Calculated properties

Task: estimate the hybrid DFT (HSE06) result for Al$_\text{Ti}$–F$_\text{O}$ in rutile TiO$_2$ [P4$_2$/mnm] (charge -1, spin 1/2, about C1 symmetry, nucleus: Ti with 6 O at 1.92 to 2.00 Å, 3.57 Å from the atom with the most spin, mean of 2 alike) (remark: hardly checked against measurements for such a metal; much of the isotropic part may be the PAW potential's error; the orbital term is left out, and may be large).
Answer: ⁴⁷Ti hyperfine matrix eigenvalue with the smallest absolute value -1.93 MHz, ⁴⁷Ti hyperfine matrix eigenvalue with the second-largest absolute value -2.22 MHz, principal value of A(⁴⁷Ti) with the largest magnitude -3.29 MHz and core-polarization contribution to the ⁴⁷Ti isotropic hyperfine coupling 1.08 MHz